DFT results

DFT (r2SCAN) run on indium zinc oxide (amorphous, 5 In per 1 Zn), In atom (with a share of the trapped electrons; neighbours O at 2.06, 2.14 and 2.21 Å; nearest metal In at 2.94 Å; 1.52 Å from the defect) at an O vacancy with one H 2.8 Å away (charge -1; as H on metal; the missing O was bonded to 3 In; the metals nearest to the vacant site are In at 1.5 Å, In at 1.9 Å, In at 2.3 Å, In at 2.8 Å and In at 3.4 Å) (remark: such values missed their lab check, which had only other elements; a learned potential made the glass; metals trap two of the electrons, and in HSE06 such forms are almost never as stable as charge +1; the sign means little, as η is near 1) finished: C_Q(¹¹⁵In) = -221 MHz, quadrupolar asymmetry = 0.95
HSE06 on r2SCAN geometries run on indium gallium oxide (amorphous, 1 In per 1 Ga), In atom (bonded to 5 O; 3.35 Å from the defect) at an O vacancy with one H 3.7 Å away (charge -1; as H on metal; the missing O was bonded to 1 In and 2 Ga; the metals nearest to the vacant site are In at 1.5 Å, In at 2.0 Å, In at 2.4 Å, In at 3.3 Å and Ga at 3.3 Å) (remark: such values missed their lab check, which had only other elements; a learned potential made the glass; it may ionize in a larger cell; metals trap two of the electrons, and in HSE06 such forms are almost never as stable as charge +1) finished: C_Q(¹¹⁵In) = -103 MHz
HSE06 on r2SCAN geometries run on amorphous In-Ga-Zn oxide (In:Ga:Zn = 1:4:1), In atom (with a share of the trapped electrons; neighbours O at 2.16, 2.16 and 2.17 Å; nearest metal Zn at 2.63 Å; 4.05 Å from the defect) at an O vacancy holding one H (charge -1; as H on metal; the missing O was bonded to 1 In, 1 Ga and 1 Zn; nearest metals Ga at 1.7 Å, In at 2.0 Å, Zn at 2.2 Å, Ga at 3.2 Å and Ga at 3.7 Å) (remark: such values missed their lab check, which had only other elements; a learned potential made the glass; metals trap two of the electrons, and in HSE06 such forms are almost never as stable as charge +1) finished: C_Q(¹¹⁵In) = -315 MHz, quadrupolar asymmetry = 0.65
HSE06 on r2SCAN geometries run on indium zinc oxide (amorphous, 2 In per 1 Zn), In atom (bonded to 5 O and 1 H; to 6 O without the defect; 1.88 Å from the defect) at an O vacancy holding two H (charge 0; as two H on metals; the missing O was bonded to 2 In and 2 Zn; nearest metals Zn at 2.1 Å, In at 2.3 Å, In at 2.5 Å, In at 3.0 Å and Zn at 3.3 Å) (remark: such values missed their lab check, which had only other elements; a learned potential made the glass; includes a lasting rearrangement of the glass) finished: C_Q(¹¹⁵In) = -174 MHz
DFT (r2SCAN) run on amorphous multicomponent oxide with In, Ga and Zn cations in a mole ratio of 10:1:1, In atom (bonded to 6 O; 3.68 Å from the defect) at an O vacancy holding one H (charge -1; as H on metal; the missing O was bonded to 3 In; nearest metals In at 1.8 Å, In at 2.2 Å, In at 2.2 Å, In at 2.9 Å and In at 3.6 Å) (remark: such values missed their lab check, which had only other elements; a learned potential made the glass; it may ionize in a larger cell; metals trap two of the electrons, and in HSE06 such forms are almost never as stable as charge +1) finished: C_Q(¹¹⁵In) = -226 MHz, quadrupolar asymmetry = 0.46
DFT (r2SCAN) run on indium gallium oxide (amorphous, 2 In per 1 Ga), In atom (bonded to 5 O; 3.90 Å from the defect) at an O vacancy (charge 0; the missing O was bonded to 2 In and 1 Ga; nearest metals In at 1.7 Å, Ga at 1.9 Å, In at 2.4 Å, In at 3.4 Å and In at 3.4 Å) (remark: such values missed their lab check, which had only other elements; a learned potential made the glass; it may ionize in a larger cell) finished: C_Q(¹¹⁵In) = 361 MHz, quadrupolar asymmetry = 0.58
DFT (r2SCAN) run on indium gallium oxide (amorphous, 3 In per 1 Ga), In atom (bonded to 5 O; 2.88 Å from the defect) at interstitial H (charge +1; as a hydroxyl; nearest metals In at 2.5 Å, In at 2.7 Å, In at 2.9 Å, In at 3.0 Å and In at 3.1 Å) (remark: such values missed their lab check, which had only other elements; a learned potential made the glass) finished: C_Q(¹¹⁵In) = 145 MHz, quadrupolar asymmetry = 0.31
LAK on r2SCAN geometries run on amorphous In-Ga oxide (In:Ga = 1:2), In atom (bonded to 6 O; 2.46 Å from the defect) (the higher in coupling of 2 such) at interstitial H (charge +1; as a hydroxyl; nearest metals In at 2.5 Å, In at 2.5 Å, In at 2.7 Å, Ga at 2.7 Å and Ga at 2.7 Å) (remark: such values missed their lab check, which had only other elements; a learned potential made the glass) finished: C_Q(¹¹⁵In) = -89 MHz
LAK on r2SCAN geometries run on amorphous multicomponent oxide with In, Ga and Zn cations in a mole ratio of 4:1:1, In atom (neighbours O at 2.08, 2.12, 2.18, 2.23 and 2.62 Å; H at 1.84 Å; nearest metal In at 2.96 Å; 1.84 Å from the defect) at an O vacancy holding one H (charge +1; as H on metal; the missing O was bonded to 3 In; nearest metals In at 2.1 Å, In at 2.2 Å, In at 2.9 Å, In at 3.7 Å and In at 3.7 Å) (remark: such values missed their lab check, which had only other elements; a learned potential made the glass) finished: C_Q(¹¹⁵In) = -227 MHz, quadrupolar asymmetry = 0.19
DFT (r2SCAN) run on amorphous multicomponent oxide with In, Ga and Zn cations in a mole ratio of 3:1:1, In atom (with a share of the trapped electrons; neighbours O at 2.10, 2.12 and 2.21 Å; nearest metal Ga at 2.85 Å; 1.4 Å from the defect) at an O vacancy (charge 0; the missing O was bonded to 1 In and 2 Ga; nearest metals In at 1.4 Å, Ga at 1.8 Å, Ga at 2.3 Å, In at 3.5 Å and In at 3.5 Å) (remark: such values missed their lab check, which had only other elements; a learned potential made the glass; it may ionize in a larger cell) finished: C_Q(¹¹⁵In) = -187 MHz, quadrupolar asymmetry = 0.84
HSE06 on r2SCAN geometries run on amorphous In-Ga-Zn oxide (In:Ga:Zn = 1:3:6), In atom (bonded to 6 O at 2.09 to 2.53 Å), defect-free, quenched sample 5 (remark: such values missed their lab check, which had only other elements; a learned potential made the glass) finished: C_Q(¹¹⁵In) = 288 MHz
HSE06 on r2SCAN geometries run on amorphous multicomponent oxide with In, Ga and Zn cations in a mole ratio of 3:2:1, In atom (bonded to 6 O; 3.77 Å from the defect) at an O vacancy (charge +2; the missing O was bonded to 1 In, 1 Ga and 1 Zn; nearest metals Ga at 2.1 Å, Zn at 2.1 Å, In at 2.2 Å, Ga at 3.1 Å and Ga at 3.3 Å) (remark: such values missed their lab check, which had only other elements; a learned potential made the glass; the sign means little, as η is near 1) finished: C_Q(¹¹⁵In) = 290 MHz
HSE06 on r2SCAN geometries run on amorphous In-Zn oxide (In:Zn = 1:2), In atom (bonded to 5 O; 2.78 Å from the defect) at interstitial H (charge -1; as a hydroxyl; nearest metals Zn at 2.2 Å, Zn at 2.5 Å, Zn at 2.6 Å, In at 2.8 Å and In at 2.9 Å) (remark: such values missed their lab check, which had only other elements; a learned potential made the glass; it may ionize in a larger cell; metals trap two of the electrons, and in HSE06 such forms are almost never as stable as charge +1) finished: C_Q(¹¹⁵In) = 258 MHz
DFT (r2SCAN) run on amorphous In2O3, In atom (bonded to 5 O; 3.75 Å from the defect) at an O vacancy holding one H (charge +1; as H on metal; the missing O was bonded to 4 In; nearest metals In at 2.0 Å, In at 2.1 Å, In at 2.2 Å, In at 2.9 Å and In at 3.5 Å) (remark: such values missed their lab check, which had only other elements; a learned potential made the glass) finished: C_Q(¹¹⁵In) = 110 MHz, quadrupolar asymmetry = 0.50
DFT (r2SCAN) run on amorphous multicomponent oxide with In, Ga and Zn cations in a mole ratio of 5:1:6, In atom (bonded to 5 O; 3.65 Å from the defect) at interstitial H (charge -1; as a hydroxyl; nearest metals In at 2.7 Å, Zn at 2.7 Å, Ga at 2.8 Å, Zn at 2.8 Å and Zn at 3.3 Å) (remark: such values missed their lab check, which had only other elements; a learned potential made the glass; it may ionize in a larger cell; metals trap two of the electrons, and in HSE06 such forms are almost never as stable as charge +1) finished: C_Q(¹¹⁵In) = 282 MHz, quadrupolar asymmetry = 0.82
LAK on r2SCAN geometries run on indium zinc oxide (amorphous, 1 In per 3 Zn), In atom (bonded to 5 O; to 6 O without the defect; 2.51 Å from the defect) at an O vacancy (charge +2; the missing O was bonded to 2 In and 2 Zn; nearest metals Zn at 2.1 Å, Zn at 2.5 Å, In at 2.5 Å, Zn at 2.9 Å and In at 2.9 Å) (remark: such values missed their lab check, which had only other elements; a learned potential made the glass; includes a lasting rearrangement of the glass) finished: C_Q(¹¹⁵In) = -218 MHz
HSE06 on r2SCAN geometries run on amorphous multicomponent oxide with In, Ga and Zn cations in a mole ratio of 2:1:3, In atom (bonded to 6 O at 2.14 to 2.28 Å), defect-free, quenched sample 6 (remark: such values missed their lab check, which had only other elements; a learned potential made the glass) finished: C_Q(¹¹⁵In) = -113 MHz
HSE06 on r2SCAN geometries run on amorphous multicomponent oxide with In, Ga and Zn cations in a mole ratio of 2:1:2, In atom (bonded to 6 O at 2.14 to 2.29 Å), defect-free, quenched sample 7 (remark: such values missed their lab check, which had only other elements; a learned potential made the glass) finished: C_Q(¹¹⁵In) = 102 MHz
LAK on r2SCAN geometries run on amorphous multicomponent oxide with In, Ga and Zn cations in a mole ratio of 1:1:2, In atom (bonded to 5 O; 2.26 Å from the defect) at an O vacancy (charge +2; the missing O was bonded to 2 In and 2 Zn; nearest metals Zn at 1.8 Å, In at 2.3 Å, In at 2.3 Å, Zn at 2.8 Å and Ga at 3.3 Å) (remark: such values missed their lab check, which had only other elements; a learned potential made the glass) finished: C_Q(¹¹⁵In) = 245 MHz
HSE06 on r2SCAN geometries run on amorphous In-Ga-Zn oxide (In:Ga:Zn = 2:3:1), In atom (bonded to 6 O; 3.90 Å from the defect) at an O vacancy holding one H (charge +1; as H on metal; the missing O was bonded to 2 In and 2 Ga; nearest metals In at 2.1 Å, Ga at 2.2 Å, Ga at 2.4 Å, In at 2.5 Å and Zn at 2.9 Å) (remark: such values missed their lab check, which had only other elements; a learned potential made the glass) finished: C_Q(¹¹⁵In) = -277 MHz
HSE06 on r2SCAN geometries run on amorphous multicomponent oxide with In, Ga and Zn cations in a mole ratio of 1:2:1, In atom (bonded to 5 O at 2.02 to 2.25 Å), defect-free, quenched sample 6 (remark: such values missed their lab check, which had only other elements; a learned potential made the glass) finished: C_Q(¹¹⁵In) = -248 MHz
DFT (r2SCAN) run on amorphous phase of InGaZnO4 (270 K/ps quench), In atom (bonded to 4 O; 3.87 Å from the defect) at an O vacancy with one H 4.0 Å away (charge -1; as H on metal; the missing O was bonded to 2 In and 1 Ga; the metals nearest to the vacant site are Zn at 1.7 Å, In at 2.0 Å, In at 2.5 Å, Zn at 3.0 Å and Ga at 3.5 Å) (remark: such values missed their lab check, which had only other elements; a learned potential made the glass; it may ionize in a larger cell; metals trap two of the electrons, and in HSE06 such forms are almost never as stable as charge +1) finished: C_Q(¹¹⁵In) = 192 MHz, quadrupolar asymmetry = 0.36
LAK on r2SCAN geometries run on indium gallium oxide (amorphous, 1 In per 5 Ga), In atom (bonded to 6 O; 3.39 Å from the defect) at interstitial H (charge +1; as a hydroxyl; nearest metals Ga at 2.3 Å, Ga at 2.5 Å, Ga at 2.5 Å, Ga at 2.7 Å and Ga at 3.2 Å) (remark: such values missed their lab check, which had only other elements; a learned potential made the glass) finished: C_Q(¹¹⁵In) = 215 MHz